Computed values

## wurtzite-structure GaN with 33.3% of its cation sites occupied by In, (0001)-oriented film at -3% epitaxial strain, biaxial, one Ga$_{32}$In$_{16}$N$_{48}$ special quasirandom structure, uniform switching through the hexagonal layered (h-BN-type) phase
DFT (LDA) results
remark: not checked against measurements
polarization reversal barrier: 632.4 meV per formula unit
energy of the switched state relative to the initial state, with the dopant sites unchanged: 0.1 meV per formula unit
half the switched polarization along c: 140.1 μC cm⁻²

## oxidative attack of aqueous H$_{2}$O$_{2}$ on the Si–Ge bond of the Si(OSiH$_{3}$)(GeH$_{3}$)$_{2}$-GeH$_{3}$ cluster used to model SiGe below its native oxide, multistep oxidation in 1 M etchant with 3 extra explicit solvent waters
ωB97M-V/C-PCM//B3LYP-D4 results
remark: this method missed its lab check
G$_{rel}$ of the reactant complex (RC) at 25 °C, with the infinitely separated reactants set to zero: 38.8 kJ mol⁻¹
ΔG(INT) vs. separated reactants (adduct, 25 °C): 93.2 kJ mol⁻¹
Gibbs energy of the second transition state relative to the separated reactants (Ge-O forms, Si-Ge breaks, O-O breaks and 2 H transfers, 25 °C): 108.2 kJ/mol
G(product complex) − G(separated reactants) at 25 °C: -410.8 kJ mol⁻¹

## Mo/N-terminated β-Mo$_{2}$N(001) with adsorbed MoBr$_{4}$
r2SCAN+rVV10//rev-vdW-DF2 results
remark: the same calculation in rev-vdW-DF2 missed its lab check; may include the slab's own magnetism
binding energy to the surface (negative if bound): -6.69 eV
formation energy with Mo(s), HBr(g) and H$_{2}$(g) as reference states: -7.92 eV

## elementary step CHNH$_{2}$* → CNH$_{2}$* + H* at the Si/Ti-terminated (0001) surface of Ti$_{5}$Si$_{3}$
harmonic transition-state theory on RPBE//rev-vdW-DF2 results
remark: its magnetic state may differ from rev-vdW-DF2's; the program warned about an electronic state
log10 k$_{b}$ (s⁻¹ per site, unit coverages) at 300 °C: -0.9

## ZnCaSi in P6$_{3}$/mmc, #194, r2SCAN lattice parameters and atomic positions
LAK + Boltzmann transport with a constant relaxation time results
remark: the same calculation in r2SCAN missed its lab check on Hall coefficients for a constant mean free path; the mean Hall coefficient's sign depends on the scattering that is assumed
ordinary Hall effect (OHE) coefficient in a weak a-axis magnetic field at 295 K (negative for electrons): 80.5 ×10⁻¹⁰ m³/C
R$_{H}$ (ordinary, B → 0, B ∥ c, T = 295 K, negative if electron-like): 319 ×10⁻¹⁰ m³/C
ordinary Hall coefficient R$_{0}$ in the weak-field limit at 295 K, averaged over directions (negative for electron-like carriers): 160 ×10⁻¹⁰ m³/C

## low-density a-InGaZnO$_{4}$ (ρ = 4.75 g/cm³), O atom (bonded to 2 Ga and 1 Zn; 3.07 Å from the defect) at interstitial H (charge -1; as a hydroxyl; nearest metals Ga at 2.4 Å, Ga at 2.5 Å, Zn at 2.5 Å, Zn at 3.2 Å and In at 3.4 Å)
HSE06 on r2SCAN geometries results
remark: such values missed their lab check; a learned potential made the glass; metals trap two of the electrons, and in HSE06 such forms are almost never as stable as charge +1; includes a lasting rearrangement of the glass
oxygen-17 quadrupolar coupling C_Q: 5.36 MHz

## sapphire (Al$_{2}$O$_{3}$), native oxygen interstitial, net magnetization 1 μB (q = -1), 0 μB (q = -2)
r2SCAN + one-dimensional multiphonon theory with HSE06 coupling results
remark: one charge is never the lowest (negative U); the carrier changes its orbital on the way; other routes probably dominate; depends on where the coupling is taken; such values missed their lab check badly, and real capture can be far faster
direct multiphonon electron capture cross-section at 300 K, charge state -1: 1.1e-21 cm²

## W(110) (clean surface), reaction [C4H7O]* + HfCp2Me2 → Me* + [C4H7O]Hf(C5H5)2Me* (HfCp2Me2 = bis(cyclopentadienyl)dimethylhafnium) at a full inhibitor layer of butanal (bound by butanal → C4H7O* + ½ H2; 4.0 per nm²), less one molecule per cell,, surface cell area 1.48 nm², p = 10 Pa
transition-state theory on rev-vdW-DF2//r2SCAN+rVV10 results
remark: not checked against measurements; with estimated vibrations
log10[k(250 °C)/s⁻¹] for the adsorbed precursor state reacting: 1.7

## cubic In$_{2}$O$_{3}$, vacancy on the indium sublattice, charge +2, spin 3/2, on the In site with 6 O at a mean 2.19 Å, about C2 symmetry, nucleus: In with 5 O at 2.10 to 2.19 Å, 4.57 Å from the atom with the most spin, mean of 2 alike
hybrid DFT (HSE06) results
remark: a lower, rearranged state exists; the state is in doubt; the ground state is unsure; the isotropic part lacks core polarization
principal ¹¹⁵In hyperfine coupling constant of smallest magnitude: -9.25 MHz
indium-115 hyperfine tensor eigenvalue with the second-largest absolute value: -9.91 MHz
¹¹⁵In HFC tensor principal value of greatest magnitude: -10.2 MHz

## (110) facet of ZnF$_{2}$, ligand transfer F* + SiCl4 → Cl* + SiFCl3, which hands Cl to a top Zn atom (originally bonded to 5 F), periodic surface cell, 1.65 nm² in area
r2SCAN+rVV10 results
remark: this method missed its lab check on barriers
activation energy from the adsorbed state: 0.66 eV
TS energy relative to separated reactants: -0.17 eV
reverse activation barrier relative to the adsorbed products: 0.90 eV
max_(i<j) (E$_{j}$ − E$_{i}$) along the reaction path, including desorption: 0.66 eV

## threefold-coordinated Ga with a dangling bond, bonded to two As and one O, near the interface of Al$_{2}$O$_{3}$ on the cation-terminated In$_{0.5}$Ga$_{0.5}$As(001) surface, 0.5 Å into the In0.5Ga0.5As from interface 1, the upper cation-terminated (001) face of In0.5Ga0.5As against Al2O3, total charge 0, reaction: Ga• + H2O → Ga-OH + H
RPBE results
remark: one path at one site in one model; the released atom ends up bonded, not free; the reactants have a lower arrangement; not checked against measurements
initial-state energy relative to the isolated neutral dangling bond and gas-phase H$_{2}$O: 0.17 eV

## gaseous OPh, name: phenoxyl radical
PBE0-D3(BJ)//ωB97X-D3(BJ) results
adiabatic ionisation energy: 8.71 eV